First-principles data

Calculations on magnesium vanadium oxide (Mg2V3O8) [C2/m, monoclinic] (-3% biaxial strain in the (001) plane) with HSE06 yield a theoretical bandgap energy of 1.97 eV.

With MS1, we obtain for the Pt-Ag compound PtAg [R-3m, rhombohedral] (+1% biaxial strain in the (0001) plane) a N(E) within ~0.2 eV of EF of 0.759 states/eV per atom, an average vF of 4.787 10⁵ m/s, a strain energy of 3.684 meV/atom and an avg. in-plane stress (+ = tension) of 3.235 GPa.

Calculations on lanthanum copper germanide (LaCuGe) [P-6m2, hexagonal] (+1.5% biaxial strain in the (0001) plane, other dimensions held) with PBEsol yield a N(E) within ~0.2 eV of EF of 0.644 states/eV per atom, an average vF of 2.738 10⁵ m/s, a strain energy of 6.184 meV/atom and an avg. in-plane stress (+ = tension) of 3.201 GPa.

With r2SCAN, we obtain for D022 trinickel aluminide a mean atomic volume of 11.0 A^3/atom.